According to r²SCAN+rVV10, the etch step (*O)SiF3 + HF(g) + H2O(g) → *OH + H2O(g) + SiF4(g) (HF breaking the last Si-O back bond, with H2O as the proton's relay; once the site has reacted with 2 HF) on amorphous SiO2 with 1.4 free OH per nm² (at the Si that starts bonded to F at 1.56, F at 1.57, F at 1.58 and O at 1.59 Å, whose 1.59 Å bond breaks, 1.45 nm² cell) (remark: one patch of a glass that a learned potential made; one site of one small amorphous model; the saddle covers only a later part of the step; the surface is metastable, as it has a lower form) has a Si-F distance at the transition state (a bond that the reaction forms) of 1.63 Å, a O-H distance at the transition state (a bond that the reaction forms, shorter of two) of 0.97 Å, a O-H distance at the transition state (a bond that the reaction forms, longer of two) of 1.22 Å, a fluorine–hydrogen separation in the transition state for the bond that breaks of 2.09 Å, an oxygen–hydrogen separation in the transition state for the bond that breaks of 1.20 Å and a silicon–oxygen separation in the transition state for the bond that breaks of 1.81 Å.